Computed values

Compound, Case, Functional, Remark, Result
OH* → H* + O* on Si-terminated NbSi2(10-12), -, rev-vdW-DF2, not checked against measurements; the surface itself rearranges, ΔE of reaction with adsorbates at infinite separation -0.65 eV
the reaction Ru(PhEt)* → Ru(cyclo[C(CH2CH2)CHCHCHCHCH])* + H* on Ru(10-15), PhEt: ethylbenzene, RPBE//rev-vdW-DF2, this method puts whole depositions too far uphill, ΔE of reaction with adsorbates at infinite separation -0.35 eV
decomposition of adsorbed MoO2(CH3)Br to adsorbed MoO2Br and adsorbed CH3 on the Mo(111) surface, -, r²SCAN+rVV10//rev-vdW-DF2, this method puts whole depositions too far uphill, ΔE of reaction with adsorbates at infinite separation -0.37 eV
a-SiO2 with an OH site density of 4.1 sites/nm², "reaction OH* + iPrOH → OiPr* + H2O (iPrOH = isopropanol), 1.45 nm² cell", r²SCAN+rVV10, not checked against measurements; one patch of a glass that a learned potential made; the slab has a lower form, ΔE_rxn (separated reactants → separated products) -0.15 eV
"loss of one H atom from adsorbed CH3CH2CH2CH2 to the Ir(111) surface, leaving CH3CH2CH2CH* and H*", -, r²SCAN+rVV10//rev-vdW-DF2, not checked against measurements, ΔE of reaction with adsorbates at infinite separation -0.24 eV
"Si(100)-(2×1), with one H on each dimer atom", "reaction Si-H* + SiH3Cl → Si-SiH2Cl* + H2, 1.18 nm² cell", HSE06-D3(BJ)//r²SCAN+rVV10, not checked against measurements, ΔEr for forming the adsorbed products from the non-interacting reactants -0.44 eV; ΔE_rxn (separated reactants → separated products) -0.37 eV; reaction energy for desorption of the gaseous product 0.07 eV
reaction Cu(cod)* + O* → Cu* + cyclo[CH(O)CH2CH2CHCHCH2CH2CH]* on Cu(111), "cod: 1,5-cyclooctadiene", rev-vdW-DF2, this method puts whole depositions too far uphill, ΔE of reaction with adsorbates at infinite separation 0.87 eV